First-principles data

crystal & space group & functional & formation energy [eV/atom] \\
\hline
NbP & I4$_{1}$md, no. 109 & DFT (r2SCAN) & -1.11 \\
Ca$_{3}$Mn$_{2}$ZnP$_{4}$ & P3m1, no. 156 & r²SCAN+rVV10 & -0.99 \\
SrPb$_{3}$ & Pm-3m, no. 221 & DFT (r2SCAN) & -0.45 \\
CsBe$_{2}$F$_{5}$ & P31m, no. 157 & hybrid DFT (HSE06) & -3.33 \\
NiMnF$_{6}$ & R-3, no. 148 & hybrid DFT (HSE06) & -2.46 \\
CeNpO$_{4}$ & Fd-3m, no. 227 & r²SCAN+U & -3.78 \\
RbBaPO$_{4}$ & Pnma, no. 62 & HSEsol & -2.83 \\
K2ReI6 & P21/c & DFT (r2SCAN) & -0.82 \\
KGeBr$_{3}$ & Cmcm, no. 63 & r²SCAN+rVV10 & -1.15 \\
Sr$_{2}$ZnAs$_{2}$ & Ibam, no. 72 & DFT (r2SCAN) & -1.15 \\
Fe5GeB2 & I4/mcm & DFT (r2SCAN) & -0.16 \\
Mn2SnCl6 & Pnnm & r²SCAN+U & -1.43 \\
RhGe$_{2}$Se$_{6}$ & P-31m, no. 162 & DFT (r2SCAN) & -0.32 \\
Co$_{5}$Ni$_{3}$ & P6$_{3}$/mmc, no. 194 & DFT (r2SCAN) & 0.01 \\
BaMnSi$_{2}$O$_{6}$ & C2/c, no. 15 & r²SCAN+U & -3.01 \\
NiFe$_{2}$SiO$_{6}$ & R3, no. 146 & r²SCAN+U & -1.94 \\
URh₂GaGe & P4/nmm & DFT (r2SCAN) & -0.71 \\
FeCoPt & Imm2, no. 44 & DFT (PBE) & -0.10 \\
V$_{2}$AlB$_{2}$ & Cmmm, no. 65 & DFT (r2SCAN) & -0.66 \\
NiMn2F6 & P42/mnm & r²SCAN+U & -2.74 \\
CsYMgTe$_{2}$Se & Cmcm, no. 63 & r²SCAN+rVV10 & -1.60 \\
CsRb$_{2}$NaW$_{2}$O$_{8}$ & P-3m1, no. 164 & DFT (r2SCAN) & -2.37 \\
SrLaRuO$_{4}$ & I4mm, no. 107 & DFT (r2SCAN) & -2.56 \\
MnTeO3 & Cc & r²SCAN+U & -1.50 \\